Bi4Si9O24 [P-6] was studied in r2SCAN, where its net magnetization equals 0.00 μB/atom.
CeLiNF2 [Cmcm, no. 63] was studied in r²SCAN+rVV10, where its net magnetization equals 0.00 μB/atom.
Within PBE, Bi3Sr [Pm-3n, no. 223] is found to have a net magnetization of 0.00 μB/atom.
Ca2P2Se6 [P21/c] was studied in r²SCAN+rVV10, where its net magnetization equals 0.00 μB/atom.
Sn4CaLi [P4/mmm, no. 123] was studied in r2SCAN, where its net magnetization equals 0.00 μB/atom.
ordered AgHg0.5Zn0.5 [P4/mmm, no. 123] was studied in r2SCAN, where its net magnetization equals 0.00 μB/atom.
Within r²SCAN+rVV10, Zr5Ti9S28 [C2/m] is found to have a net magnetization of 0.00 μB/atom.
Within r²SCAN+rVV10, AgLuCa2Se4 [Cmmm, no. 65] is found to have a net magnetization of 0.00 μB/atom.